compound	symmetry	method	remark	formation energy from the elements [eV/atom]
Mg3CdGe4O8	Pm, #6	PBE	-	-1.59
Fe2PtMn9	P4/mmm	PBEsol	doubtful: it includes the strain energy of another functional's geometry	0.00